At the r2SCAN level, monoclinic Y₃RhAu (space group P2₁/c, No. 14) shows a closest Y–Rh contact distance of 2.75 Å and a closest Y–Au contact distance of 2.90 Å.
According to r²SCAN+rVV10, orthorhombic S₂Cl₂ (space group Fdd2, No. 43) has a K_0 of 10 GPa.
At the r²SCAN+U level, trigonal Ba₃Fe₂WO₉ (space group P3̄m1, No. 164) shows an energy above the ground-state hull of 0.0 meV per atom and a mass per unit volume of 7.12 g cm⁻³.
At the r2SCAN level, LaAg2Ga2 (space group P4/nmm) shows a La 5d orbital occupancy per atom of 2.1, an occupied La 5d band center relative to the Fermi level of -2.06 eV, a La 4f orbital occupancy per atom of 0.1, an occupied La 4f band center relative to the Fermi level of -1.56 eV, an Ag 4d orbital occupancy per atom of 9.7 and an occupied Ag 4d band center relative to the Fermi level of -5.25 eV.
According to r2SCAN, orthorhombic Gd₂RhAu (space group Amm2, No. 38) has an E_f of -0.83 eV atom⁻¹.
At the r2SCAN level, orthorhombic SrAuZn₂Al (space group Imm2, No. 44) shows a lightness in the CIE L*a*b* color space of 86, a color coordinate a* of -2, a b* value of 7 and a chroma (C*_ab) of 7.
According to r2SCAN, orthorhombic LaAcMgO₄ (space group Cmcm, No. 63) has a valence-band separation E_v1 − E_v2 of 0.13 eV.
At the r2SCAN level, orthorhombic Pt₇Zn₁₂ (space group Pbam, No. 55) shows a spectral extent of optical hyperbolicity of 0.60 eV and a mean ε2 over 800–2500 nm (interband only, no Drude term) of 30.